Simulation summary

Within harmonic transition-state theory on r²SCAN+rVV10//rev-vdW-DF2, the PtSi(011) surface reaction cyclo[CH2CH2CH2CHCH]* → cyclo[CH2CH2CHCHCH]* + H* (silicon termination, unit cell with b < a < c) (remark: the same calculation in rev-vdW-DF2 missed its lab check on barriers; no saddle, as the path falls straight to the products) is found to have a log10 of the forward rate constant in s⁻¹ (200 °C) of 1.2, a log10 of the forward rate constant in s⁻¹ (300 °C) of 3.3, a log10 of the forward rate constant in s⁻¹ (400 °C) of 4.8, a log10 of the backward rate constant in s⁻¹ (300 °C, per site at unit coverages) of 0.8 and a log10 of the reaction probability per collision from the gas (300 °C) of 0.0.

Within r²SCAN+rVV10, polar Pca2₁ Hf0.5Zr0.5O2 containing Al on 6.25% of cation sites together with compensating O-site vacancies on 1.56% of O sites (clamped to the polar phase's (001) plane at +2% biaxial strain, in its own lowest orientation, one quasi-random Hf15Zr15Al2O63 cell) is found to have an effective coordination number of Al of 5.0, a mean bond length of Al of 1.905 Å, an effective coordination number of Hf of 6.4, a mean bond length of Hf of 2.128 Å, an effective coordination number of Zr of 6.4 and a mean bond length of Zr of 2.140 Å.

Within DFT (PBEsol), the asymmetric 51.7° grain boundary (6 -8 5)/(2 0 -1) (Σ25) in fluorite NiSi2 (remark: not checked against measurements) is found to have a grain boundary energy of 1.05 J/m².

Within rev-vdW-DF2//r²SCAN+rVV10, BuOH adsorbed on hydroxylated anatase TiO2(001), with 4.7 terminal OH per nm² (coverage 0.78 per nm², intact) (remark: not checked against measurements; the real surface's reconstruction is left out) is found to have an adsorption energy (negative if bound) of -0.82 eV.

Within r²SCAN ΔSCF on r²SCAN+rVV10 geometries, a surface C atom (bonded to 3 H and Si; 0.7 Å below the surface's top heavy atom; one of 6 alike) of amorphous SiO2 with 4.1 Si-CH3 per nm² (remark: its lab check passed, but had no case like this; one small patch, and a learned potential made the glass) is found to have a core-level C 1s binding energy (from the vacuum level, calibrated to one measured line) of 289.31 eV.

Zn replacing Ru at the coherent twin interface with (111) twin plane in cubic Ru in No. 225 was studied in r2SCAN meta-GGA (remark: this method missed its lab check; the reference site may not be converged), where its change in the fault energy per 1% of sites (estimated for a dilute random solution) equals 6.3 mJ/m².

H diffusion into the Cu(111) surface (2.0 H atoms/nm², from its most stable site up to 2.15 Å deep to that 2.15 to 4.3 Å deep) was studied in rev-vdW-DF2, where its overall barrier (without zero-point energy) equals 0.34 eV, its zero-point correction to the barrier equals 0.04 eV and its rate prefactor (300 °C) equals 6.9e+12 s⁻¹.

the gas-phase ion-pair formation e⁻ + PH(iPr) → P(iPr)⁺ (rearranged) + H⁻ + e⁻ was studied in r²SCAN-D4//ωB97X-D3(BJ) (remark: not checked against measurements), where its thermochemical threshold energy at 0 K equals 10.41 eV.

Within CCSD(T)//ωB97X-D3(BJ), FeOCl⁺ formation from gas-phase FeOCl2 (e⁻ + FeOCl2 → FeOCl⁺ + Cl + 2e⁻) (remark: not checked against measurements; some of this molecule's thresholds have a large triples correction; spin-contaminated) is found to have a thermochemical threshold energy at 0 K of 12.68 eV.

the aqueous equilibrium [Au(H2O)4]³⁺ + C2H2N3⁻ ⇌ [Au(C2H3N3)(OH)(H2O)2]²⁺ + H2O (ligand, in any protonation state: 1,2,4-triazole) was studied in r²SCAN-D4/SMD//B3LYP-D4 with no outer waters (remark: the same calculation in ωB97M-V/SMD missed its lab check; the method's mean absolute error on like measurements is 8.8 log units), where its log10 of the binding constant at 25 °C equals 48.0.

gaseous IrCp (name: (cyclopentadienyl)iridium) was studied in ωB97M-V without VV10//ωB97X-D3(BJ), where its dipole moment equals 0.77 D.

Within RPBE//rev-vdW-DF2, Rh(CH2CHCH2)2(a) → Rh(CH2CHCH2)(a) + CH2CHCH2(a) on the rhodium (211) surface is found to have an activation barrier from the adsorbed reactant of 0.02 eV.

The band of the symmetric C-H stretch of CH3 bonded to N (5 modes per cell) at the reacting site after the step N-H* + Hf(NMe2)4 → N-Hf(NMe2)3* + HNMe2 on AlN(10-10), with one NH2 on each top Al and one H on each top N (0.9 nm² cell) was studied in rev-vdW-DF2 (remark: the product may have lower forms), where its harmonic wavenumber (intensity-weighted mean) equals 2822 cm-1.

a free-standing (010) slab of polar orthorhombic (Pca21) ZrO2 with 6 cation layers (polar axis c, at +1.5% biaxial strain, bare) was studied in r²SCAN+rVV10 (remark: not checked against measurements; it may have no barrier to the lower form; only metastable; the k-mesh can miss a band edge), where its ionisation energy (mean of both faces) equals 7.39 eV, its electron affinity (mean of both faces) equals 3.41 eV and its calculated band gap (counting any surface states) equals 3.98 eV.

Within r²SCAN+rVV10, one Xe atom in organosilicate glass (SiCOH) with CH3/Si = 2/3 (Si27C18O45H54 model) (at one cell's bottleneck, centred 1.54 Å from the nearest atom of the undisturbed glass, closest contact Xe to H 2.90 Å, at the transition state) (remark: the glass is a bond-switching model) is found to have a Bader charge of Xe of 0.03 e, a largest displacement of an atom of the glass of 1.76 Å and a strain energy of the glass of 0.91 eV.

substitutional Ti on the Ni site 0.7 Å below the Ni-terminated δ-Ni2Si(100) surface (axes b < a < c) was studied in RPBE on rescaled rev-vdW-DF2 geometries (remark: the same calculation in rev-vdW-DF2 missed its lab check on pure metals; a host atom moved far off its site), where its segregation energy (from the like site 3.8 Å deep, negative if this site is favored) equals -0.01 eV.

the gas-phase electron-impact dissociative ionization HfFCl2 + e⁻ → Cl⁺ + HfFCl + 2e⁻ was studied in B2GP-PLYP-D3(BJ)//ωB97X-D3(BJ) (remark: not checked against measurements), where its thermochemical threshold energy at 0 K equals 18.09 eV.

Within scalar-relativistic LDA, the Be–Pd pair (neutral atoms, isolated) (lowest electronic state found, head-on collision, by centre-of-mass energy) (remark: not checked against measurements) is found to have a distance of closest approach (at 1 eV) of 1.363 Å, a distance of closest approach (at 3 eV) of 1.296 Å, a distance of closest approach (at 10 eV) of 1.157 Å, a distance of closest approach (at 30 eV) of 0.979 Å, a distance of closest approach (at 100 eV) of 0.757 Å and a distance of closest approach (at 300 eV) of 0.547 Å.

La- and Nb-codoped o-Hf0.5Zr0.5O2 (Pca2₁), La at 12.5% and Nb at 12.5% of the cation sublattice (stress-free, one quasi-random Hf12Zr12La4Nb4O64 cell) was studied in r²SCAN+rVV10, where its density equals 7.736 g/cm³ and its effective polar phonon frequency equals 260 cm-1.

Within r²SCAN + transition-state theory with a kT/h prefactor, a threefold-coordinated As with a dangling bond, bonded to one As, one Ga and one In, near the interface of Al2O3 on the As-terminated In0.5Ga0.5As(001) surface (1.4 Å into the In0.5Ga0.5As from interface 2, the lower As-terminated (001) face of In0.5Ga0.5As against Al2O3, total charge 0, reaction: As-H → bare As + H in a nearby bond) (remark: one path at one site in one model; the bonds that change differ from those named; the reactants have a lower arrangement; not checked against measurements) is found to have a log10 of the zero-point-corrected forward rate per second (at 125 °C) of 6.9 and a log10 of the zero-point-corrected forward rate per second (at 400 °C) of 9.6.

Within B2GP-PLYP-D3(BJ)//ωB97X-D3(BJ), the gas-phase ion-pair formation e⁻ + ZrCl3(StBu) → ZrCl2(StBu)⁺ + Cl⁻ + e⁻ (remark: not checked against measurements) is found to have a thermochemical threshold energy at 0 K of 8.05 eV.

the second intermediate in the aqueous cleavage of the Ge-H bond of GeH3-H by OH⁻ (3 further explicit waters, etchant at 1 mol/L, associative path; at this point: with the bond broken and a new group on the center) was studied in ωB97M-V/SMD//B3LYP-D4, where its intrinsic atomic orbital charge on the central Ge equals 0.81 e, its intrinsic atomic orbital charge on the leaving H equals -0.55 e and its Ge-O Wiberg bond order (new bond) equals 0.76.

Zn on Si's site next to interstitial O in diamond cubic Si in Fd-3m (charge -1, spin 1/2, about Cs symmetry, nucleus: O with 2 Si at 1.63 Å, part of the defect, 1.63 Å from the atom with the most spin) was studied in r²SCAN on HSE06 geometries (remark: in a test radical the isotropic part was over 25% off the all-electron value), where its isotropic ¹⁷O hyperfine coupling a equals -38.1 MHz and its axial ¹⁷O hyperfine coupling b (A∥ = a + 2b) equals -5.55 MHz.

Within r2SCAN meta-GGA, an O atom (bonded to 2 Ga and 1 Zn; 3.13 Å from the defect) at an O vacancy holding one H (charge +1; as H on metal; the missing O was bonded to 2 Ga and 1 Zn; nearest metals Ga at 1.8 Å, Zn at 2.0 Å, Ga at 2.5 Å, Zn at 3.1 Å and Ga at 3.3 Å) in amorphous Ga-Zn mixed oxide with a molar Ga-to-Zn ratio of 2:1 (remark: such values missed their lab check; a learned potential made the glass) is found to have a quadrupole coupling C_Q of ¹⁷O of 5.28 MHz and a field-gradient asymmetry η of 0.19.

the aqueous cleavage of the Si-Si bond of Si(SiH3)(OH)2-SiH3 (a cluster model of silicon) by HCl (3 further explicit waters, etchant at 1 mol/L, its parts already together, direct path with no adduct) was studied in B3LYP-D4/C-PCM (remark: this method missed its lab check), where its Gibbs energy rise at 25 °C (between the two points that set ωB97M-V's barrier) equals 120.9 kJ/mol.

the gas-phase reaction Sr(iPr-amd)2 → Sr(iPr-amd) + iPr-amd (iPr-amd: N,N'-diisopropylacetamidinato) was studied in a collision-limit estimate on ωB97M-V//PBE0-D3(BJ) (remark: not checked against measurements), where its log10 of an upper bound on the high-pressure rate constant in s⁻¹ (200 °C) equals -24.5, its log10 of an upper bound on the high-pressure rate constant in s⁻¹ (300 °C) equals -16.6 and its log10 of an upper bound on the high-pressure rate constant in s⁻¹ (400 °C) equals -11.0.

the ilmenite phase of CaHfO3 (stress-free) was studied in DFT (PBEsol) (remark: not checked against measurements; the ilmenite-type cell's phonons weren't tested), where its energy relative to the perovskite phase equals 128.2 meV per formula unit.

A Si atom (bonded to 4 O at 1.58 to 1.80 Å; 0.0 Å from the defect's centre; 1.5 Å into the amorphous SiO2 from the interface) at a Si dangling bond (backed by three O) (charge +1; 1.5 Å into the amorphous SiO2 from the interface) in a stack of Si(001)–SiO2 interface model 2 was studied in HSE06 ΔSCF (remark: atoms' shifts narrowly missed their lab check; one small model of the interface; the frozen core made Si's shifts 12% too large in test molecules), where its core-level Si 2p binding-energy shift (relative to the same atom without the defect) equals 1.81 eV.

Within r2SCAN meta-GGA, a Ga atom (bonded to 4 O; 2.82 Å from the defect) at an O vacancy holding two H (charge +2; as one H on metal and a hydroxyl; the missing O was bonded to 2 In and 2 Ga; nearest metals Ga at 1.8 Å, Ga at 2.2 Å, In at 2.4 Å, In at 2.5 Å and Zn at 3.5 Å) in amorphous mixed oxide of indium, gallium and zinc in the atomic proportions 4:2:3 (remark: such values missed their lab check; a learned potential made the glass; the sign means little, as η is near 1) is found to have a quadrupole coupling C_Q of ⁷¹Ga of 8.4 MHz and a field-gradient asymmetry η of 0.90.

Within r2SCAN meta-GGA, the polar Pca2₁ phase of HfO2 with 6.25 cat.% Ce ((111) film at +3% biaxial strain, one quasi-random Hf30Ce2O64 cell, uniform polarization reversal with the polar and spacer layers swapping roles) (remark: not checked against measurements) is found to have a switching barrier of 19.2 meV per formula unit, an energy of the reversed state relative to the start, with the dopants left in place of 0.0 meV per formula unit and a spontaneous polarization (half the charge switched along c) of 38.9 μC/cm².

CsCl-type ScCu was studied in TASK (remark: not checked against measurements), where its Fermi surface area summed over both spins equals 34.1 Å⁻², its mean Fermi velocity equals 6.57 ×10⁵ m/s and its density of states at the Fermi level equals 0.573 states/(eV atom).

Within B2GP-PLYP-D3(BJ)//ωB97X-D3(BJ), the gas-phase ion-pair formation e⁻ + AlMe2(dmp) → AlMe(dmp)⁺ + CH3⁻ + e⁻ (dmp: 3-dimethylaminopropyl) (remark: not checked against measurements) is found to have a thermochemical threshold energy at 0 K of 8.26 eV.